Computed values

r2SCAN on HSE06 geometries run on diamond cubic silicon in Fd-3m, boron-nickel pair (B_Si–Ni_i), charge 0, spin 1/2, about Cs symmetry, nucleus: Si with 4 Si at 2.36 to 2.40 Å and 1 Ni at 2.77 Å, 2.77 Å from the atom with the most spin (remark: another electronic state than HSE06's; the isotropic part lacks core polarization) finished: A_iso(²⁹Si) = -2.74 MHz, b(²⁹Si) (A∥ = a + 2b) = -1.87 MHz
PBEsol on HSE06 geometries run on α-alumina, silicon-vacancy pair (Si_Al–v_Al), charge -1, spin 1/2, about C1 symmetry, nucleus: Si with 6 O at 1.75 to 1.88 Å, part of the defect, 7.92 Å from the atom with the most spin (remark: the isotropic part lacks core polarization) finished: A_iso(²⁹Si) = 0.39 MHz, b(²⁹Si) (A∥ = a + 2b) = -0.08 MHz
PBEsol on HSE06 geometries run on carbon (C) in Fd-3m, beryllium-silicon pair (Be_C–Si_C), charge -1, spin 1/2, about C3v symmetry, nucleus: Si with 3 C at 1.75 Å and 1 Be at 1.86 Å, part of the defect and with the most spin (remark: the isotropic part lacks core polarization) finished: A_iso(²⁹Si) = -515 MHz, b(²⁹Si) (A∥ = a + 2b) = -54.9 MHz
DFT-HSE06 run on alpha-quartz silica, phosphorus-tin pair (P_Si–Sn_Si), charge 0, spin 1/2, about C1 symmetry, nucleus: Si with 4 O at 1.59 to 1.63 Å, 3.34 Å from the atom with the most spin (remark: the isotropic part lacks core polarization) finished: A_iso(²⁹Si) = -18.4 MHz, b(²⁹Si) (A∥ = a + 2b) = -1.12 MHz
PBEsol on HSE06 geometries run on 4H-silicon carbide in P63mc, carbon-site phosphorus paired with silicon-site vanadium, 4H polytype, charge 0, spin 1, on the quasi-cubic site of C and the quasi-cubic site of Si, about C3v symmetry, nucleus: Si with 3 C at 1.86 to 1.88 Å and 1 P at 2.15 Å, 3.72 Å from the atom with the most spin, mean of 3 alike (remark: the isotropic part lacks core polarization) finished: A_iso(²⁹Si) = -13.8 MHz, b(²⁹Si) (A∥ = a + 2b) = -1.07 MHz
DD-PBE0 on HSE06 geometries run on sinoite (disilicon dinitride oxide), silicon-site chromium, charge 0, spin 1, about C1 symmetry, nucleus: Si with 1 O at 1.62 Å and 3 N at 1.71 to 1.73 Å, 2.98 Å from the atom with the most spin, mean of 3 alike (remark: the isotropic part lacks core polarization) finished: A_iso(²⁹Si) = -9.41 MHz, b(²⁹Si) (A∥ = a + 2b) = -0.98 MHz
DD-PBE0 on HSE06 geometries run on beta-silicon nitride, silicon-site silver, charge -1, spin 1, about Cs symmetry, nucleus: Si with 4 N at 1.64 to 1.75 Å, 3.0 Å from the atom with the most spin, mean of 2 alike (remark: the isotropic part lacks core polarization) finished: A_iso(²⁹Si) = 3.62 MHz, b(²⁹Si) (A∥ = a + 2b) = -0.35 MHz
PBEsol on HSE06 geometries run on hafnium silicate (HfSiO4) in I41/amd, titanium-vacancy pair (Ti_Hf–v_Hf), charge -1, spin 1/2, about C1 symmetry, nucleus: Si with 4 O at 1.58 to 1.66 Å, 3.21 Å from the atom with the most spin (remark: this charge is never the stable one; the isotropic part lacks core polarization) finished: A_iso(²⁹Si) = 3.73 MHz, b(²⁹Si) (A∥ = a + 2b) = -0.29 MHz